Computed values

compound	system	theory	remark	initial-state O 1s core-level shift (CLS) from the mean O binding energy in the defect-free film [eV]	initial-state ΔBE(O 1s) vs. the same atom without the defect [eV]
amorphous Ga-Zn oxide (Ga:Zn = 1:1)	O atom (bonded to 2 Ga and 1 Zn; 2.85 Å from the defect) at an O vacancy holding one H (charge -1; as H on metal; the missing O was bonded to 2 Ga and 1 Zn; nearest metals Zn at 1.7 Å, Ga at 1.7 Å, Ga at 2.1 Å, Zn at 3.4 Å and Ga at 3.5 Å)	DFT-r2SCAN	not checked against measurements; a learned potential made the glass; metals trap two of the electrons; without the cell's charged background, about 0.2 eV higher per unit of positive charge; with the core hole its sign may differ	0.24	-0.10